DFT results

| Formula | Space group | System | Method | Change of ¹¹³Cd's mean shielding with volume [ppm per %] | Largest ¹¹³Cd shielding span [ppm] |
|---|---|---|---|---|---|
| K2CdGeS4 | I-42m, tetragonal | element: Cd | PBEsol | 10.75 | 59 |